Computed values

r2SCAN ΔSCF on r2SCAN+rVV10 geometries run on β-Si3N4(0001) with 6.0 NH2 and 6.0 NH per nm², N atom (in C5H15N2Si; bonded to 2 C and Si; one of 2 alike) of the adsorbed product of the step N-H* + SiMe2(NMe2)2 → N-SiMe(NMe2)2* + CH4, coverage 0.67 per nm² (remark: its lab check passed, but had no case like this; the product may have lower forms) finished: N 1s binding energy (referenced to the vacuum level of the adsorbate-free surface, calibrated to one measured line) = 402.49 eV, N 1s CLS relative to the substrate component = 2.07 eV, N 1s XPS shift due to initial-state effects, measured from the substrate's own peak = 1.21 eV, relaxation contribution to the N 1s chemical shift with respect to the substrate peak = 0.86 eV